First-principles data

## Ta<sub>2</sub>WTc in Fm-3m, no. 225
r2SCAN meta-GGA results
shear modulus: 116 GPa
Young's modulus: 304 GPa

## MgHgO<sub>2</sub> in R-3m, no. 166
r2SCAN meta-GGA results
shear modulus: 29.4 GPa
Young's modulus: 80.9 GPa

## SrCa3BiTe3 in Pm-3m
r2SCAN meta-GGA results
shear modulus: 15 GPa
Young's modulus: 39 GPa

## CrZrSbO<sub>6</sub> in P-31c, no. 163
r2SCAN+U results
shear modulus: 110 GPa
Young's modulus: 282 GPa

## Ba<sub>2</sub>TaVO<sub>6</sub> in I4/mmm, no. 139
r2SCAN+U results
shear modulus: 103 GPa
Young's modulus: 256 GPa

## ZnGa<sub>2</sub>HfN<sub>4</sub> in Pmn2<sub>1</sub>, no. 31
r2SCAN meta-GGA results
shear modulus: 74 GPa
Young's modulus: 194 GPa

## Sr<sub>3</sub>WO<sub>6</sub> (tristrontium tungstate) in P2<sub>1</sub>/c, no. 14
r2SCAN meta-GGA results
shear modulus: 54 GPa
Young's modulus: 140 GPa

## AlV<sub>7</sub>O<sub>16</sub> in C2/c, no. 15
r2SCAN+U results
shear modulus: 106 GPa
Young's modulus: 270 GPa

## Rb<sub>2</sub>Sn<sub>2</sub>S<sub>3</sub> in I2<sub>1</sub>3, no. 199
r2SCAN+rVV10 results
shear modulus: 3 GPa
Young's modulus: 7 GPa

## Pt<sub>2</sub>ZnGa<sub>2</sub> in P-3m1, no. 164
r2SCAN meta-GGA results
shear modulus: 48 GPa
Young's modulus: 130 GPa

## Ba<sub>2</sub>IrH<sub>5</sub> in P4/nmm, no. 129
r2SCAN meta-GGA results
shear modulus: 19 GPa
Young's modulus: 50 GPa

## TlTaWO6 in Ima2
r2SCAN meta-GGA results
shear modulus: 53 GPa
Young's modulus: 135 GPa